With LAK on r²SCAN geometries, we obtain for an O atom (neighbours Ga at 1.84 Å (which has 3 O), Ga at 1.85 Å (4 O), Zn at 2.13 Å (4 O); 3.32 Å from the defect) at an O vacancy (charge +1; the missing O was bonded to 2 Ga and 1 Zn; nearest metals Ga at 1.8 Å, Zn at 2.1 Å, Ga at 2.7 Å, Zn at 3.1 Å and Zn at 3.6 Å) in underdense amorphous InGaZnO4 of density 5.24 g/cm³ (remark: not checked against measurements; a learned potential made the glass; this form is never the stable one in HSE06) an isotropic ¹⁷O hyperfine constant a_iso of -46.0 MHz, a smallest-magnitude principal component of the oxygen-17 hyperfine interaction of -35.3 MHz, a ¹⁷O hyperfine principal value (intermediate in magnitude) of -35.6 MHz and a largest-magnitude principal component of the oxygen-17 hyperfine interaction of -67.2 MHz.
Calculations on an O atom (neighbours Ga at 1.86 Å (which has 4 O), Zn at 1.94 Å (4 O), Zn at 1.94 Å (4 O), In at 2.40 Å (4 O); 3.21 Å from the defect) at an O vacancy holding one H (charge 0; as H on metal; the missing O was bonded to 2 In and 1 Ga; nearest metals In at 1.7 Å, In at 2.0 Å, Ga at 2.2 Å, Zn at 3.4 Å and Zn at 3.5 Å) in non-crystalline In–Ga–Zn oxide with [In]:[Ga]:[Zn] = 1:3:2 with HSE06 on r²SCAN geometries (remark: not checked against measurements; a learned potential made the glass; this form is never the stable one in HSE06) yield an isotropic ¹⁷O hyperfine constant a_iso of -64.9 MHz, a smallest-magnitude principal component of the oxygen-17 hyperfine interaction of -53.9 MHz, a ¹⁷O hyperfine principal value (intermediate in magnitude) of -54.0 MHz and a largest-magnitude principal component of the oxygen-17 hyperfine interaction of -86.7 MHz.